First-principles data

Crystal  Symmetry  System  Theory  Remark  Result
AgAl3Ta2  No. 194  (10-10)-oriented surface, film thickness 9.0 Å  r2SCAN  -  density of states within about 0.2 eV of the Fermi level 0.407 states/eV per atom
CGaV3  No. 63  (110)-oriented surface, film thickness 8.5 Å  PBEsol  -  density of states within about 0.2 eV of the Fermi level 0.845 states/eV per atom
CdMgO3Zn  No. 115  substitutional N impurity at the O site (next to 2 Cd and 2 Zn), substitution level 1/24  PBEsol+D3(BJ)  -  net spin moment of the cell 1 μB; largest spin moment on one atom 0.571 μB
ScAsTe  P4/nmm  -  r²SCAN+SOC  -  theoretical band gap 0.00 eV
AgBaInMg2  No. 107  -  MN15-L  -  density of states within about 0.4 eV of the Fermi level 0.744 states/eV per atom
TaTe5  No. 63  neutral vacancy on the Te sublattice (6-fold site), simulation box of 36 atoms  r²SCAN+D3(BJ)  -  density of states within about 0.4 eV of the Fermi level 0.400 states/eV per atom
Al2In3LiS4Se4  No. 81  -  PBEsol0  doubtful: it includes the strain energy of another functional's geometry  energy of mixing from LiIn5S4Se4 and LiAl5S4Se4 in the P-42m structure -10.43 meV/atom
Nb4S2Se2Ta  No. 12  (001)-oriented surface, film thickness 20.8 Å  BEEF-vdW  -  work function 4.38 eV
BrCl3Sb  No. 1  neutral vacancy on the Br sublattice (site 1 of 2), simulation box of 30 atoms  r²SCAN+D3(BJ)  -  net spin moment of the cell 1 μB; largest spin moment on one atom 0.198 μB
Mn2Ta2O7  C2/m  (010) surface, 8.9 Å film  HSE06  not the ground state  theoretical band gap 4.08 eV
AlAs8In7  No. 160  neutral vacancy on the In sublattice (site 5 of 7), simulation box of 48 atoms  r2SCAN  -  mean outward shift of the defect site's first shell of neighbours -0.321 Å; largest shift of a host atom 0.398 Å
NdRbS2  No. 166  (11-20)-oriented surface, film thickness 4.1 Å  PBEsol  -  electron affinity 3.62 eV
GaMgPd  No. 62  (010)-oriented surface, film thickness 8.3 Å  r2SCAN  doubtful  density of states within about 0.2 eV of the Fermi level 0.316 states/eV per atom
Mg9Si5  P63/m  Ga substituting for Si (site 2 of 3), 1 in 10  r2SCAN  -  lattice constant a 7.158 Å; lattice constant c 12.29 Å; mean distance from the doped site to its 7 nearest neighbours 2.785 Å; change in volume per atom 0.497 %
NbSnTiZn  No. 47  neutral Sn on the Ti site, simulation box of 32 atoms  BEEF-vdW  -  density of states within about 0.4 eV of the Fermi level 0.542 states/eV per atom
open-framework Si (Si24)  Cmcm  W substituting for Si (site 2 of 3), 1 in 36  LDA  -  net spin moment of the cell 1.998 μB; largest spin moment on one atom 1.125 μB
beta-molybdenum disilicide  No. 180  -  MS1  -  theoretical widest gap near the Fermi level 0.231 eV; theoretical gap between filled and empty levels 0.231 eV
Fe3Ir3Co8  Cmmm  -  r²SCAN+rVV10  -  density of states within about 0.4 eV of the Fermi level 0.734 states/eV per atom; spin polarisation near the Fermi level -46.80 %; largest spin moment on one atom 3.123 μB
Au2Ti  No. 139  (101)-oriented surface, film thickness 12.7 Å  r²SCAN+D3(BJ)-ATM  -  work function 4.89 eV
Hg3S8Zn5  No. 6  neutral vacancy on the S sublattice (site 7 of 8), supercell size: 32 atoms, reference: pure elements  r²SCAN+rVV10  -  defect formation energy 2.51 eV
Cu2NiO3  Pmmn  (100) surface, 7.9 Å film  MACE-MPA-0 (machine-learned potential)  not the ground state  surface energy 0.91 J/m2
Hf6O  No. 148  substitutional Zr impurity at the Hf site, substitution level 1/24  PBEsol  -  substitution energy -0.01 eV
Hf2Zr3Se7Te3  Cm  sheet, 1 layer  LDA  -  density of states within about 0.2 eV of the Fermi level 0.205 states/eV per atom
Nb5Ti  No. 65  (100)-oriented surface, film thickness 9.2 Å  r²SCAN+SOC  -  density of states within about 0.2 eV of the Fermi level 1.389 states/eV per atom